Computed values

## SrCd2Sb2 (P-3m1), (11-20) surface, 4.8 Å film
DFT-PBEsol results
EA: 2.97 eV

## GaAs (gallium(III) arsenide), film with its surfaces parallel to the (10-10) planes, about 10 Å thick
HSE06@PBE results
EA: 3.65 eV

## monoclinic Cd3HgCl5Br3 (Cm), isolated sheet, 1 layer
PBEsol+D3(BJ) results
EA: 4.68 eV

## HP3-silicon disulfide, (110) surface, 6.0 Å film
PBE+D3(BJ) results
EA: 4.48 eV

## trigonal Ga5AlN6 (P31m), (10-10) surface, 9.5 Å film
DFT (r2SCAN) results
EA: 3.69 eV

## 4H-germanium (P63/mmc), (0001) surface, 6.7 Å film, hydrogen-capped
rSCAN results
EA: 3.73 eV

## Hg2GeO4 (Fddd), sheet, 2 layers
PBE+D3(BJ) results
EA: 4.50 eV

## Ge5SSe2Te2 (R3m), (11-20) surface, 4.0 Å film
DFT-PBEsol results
EA: 3.96 eV

## BiSbSeTe2, sheet
hybrid DFT (HSE06) results
remark: doubtful
EA: 4.42 eV

## rhombohedral ordered In0.4Ga0.6As (R3m), (11-20) surface, 6.2 Å film
DFT-PBE results
EA: 4.64 eV

## rhombohedral SnBiSbTe4 (R-3m), isolated sheet, 2 layers
optB86b-vdW results
EA: 4.50 eV

## monoclinic ordered Hf0.5Zr0.5O2 (P21), (001) surface, 15.6 Å film
PBE0@PBE results
EA: 0.95 eV

## rhombohedral ordered LiCl0.6Br0.4 (R-3m), (11-20) surface, 7.2 Å film
hybrid DFT (HSE06) results
EA: 1.44 eV

## orthorhombic ordered Ge0.5Si0.5O2 (Cmmm), (010) surface, 9.2 Å film
DFT-PBE results
EA: 5.99 eV

## Hf3ZrSe6S2, isolated sheet
rev-vdW-DF2 results
EA: 5.37 eV

## 1T-PtSe2 (P-3m1), sheet, 2 layers
DFT-PBEsol results
EA: 4.65 eV